crystal  space group  case  method  remark  result
orthorhombic Mg₂PN₃  Cmc2₁  Se atom occupying a P lattice site (SeP), on 1 of 6 sublattice sites  DFT (r2SCAN)  -  unit-cell parameter a 9.667 Å; lattice parameter b 5.616 Å; lattice parameter c 4.952 Å; doped-site bond distance d_avg, averaged over the 4 nearest neighbours 1.905 Å; relative change in volume per atom 3.891 %
NaY2AgSe4  P2/m  neutral Ag vacancy, 32-atom cell, from the pure elements  DFT (LDA)  doubtful: it includes the strain energy of another functional's geometry  formation enthalpy 0.54 eV
La3Au3AlGa5  Cm  -  DFT (r2SCAN)  -  mean nearest-neighbour (NN) distance of gallium for a coordination number of 10 2.979 Å; mean nearest-neighbour (NN) distance of aluminum for a coordination number of 10 2.962 Å
orthorhombic V₆CrOs₃Ru₂  Immm  -  DFT-PBEsol  -  calculated band gap 0.00 eV